compound & system & method & remark & result \\
\hline
low-density a-InGaZnO4 (ρ = 4.75 g/cm³) & In atom (bonded to 4 O and 1 H; to 5 O without the defect; 2.29 Å from the defect) at an O vacancy holding one H (charge +1; as H on metal; the missing O was bonded to 3 In; nearest metals In at 2.0 Å, In at 2.2 Å, In at 2.3 Å, Ga at 3.2 Å and Zn at 3.6 Å) & HSE06 on r2SCAN geometries & such values missed their lab check, which had only other elements; a learned potential made the glass & ¹¹⁵In nuclear quadrupole coupling constant (C_Q) -419 MHz \\
amorphous In-Ga-Zn-O (In:Ga:Zn = 2:1:1) & In atom (neighbours O at 2.04, 2.08, 2.10 and 2.34 Å; H at 1.88 Å; nearest metal Ga at 3.14 Å; 1.88 Å from the defect) at an O vacancy holding two H (charge +2; as one H on metal and a hydroxyl; the missing O was bonded to 4 In; nearest metals In at 2.0 Å, In at 2.3 Å, In at 2.4 Å, In at 2.7 Å and In at 3.6 Å) & r²SCAN & such values missed their lab check, which had only other elements; a learned potential made the glass & ¹¹⁵In nuclear quadrupole coupling constant (C_Q) -143 MHz; EFG asymmetry parameter η 0.56 \\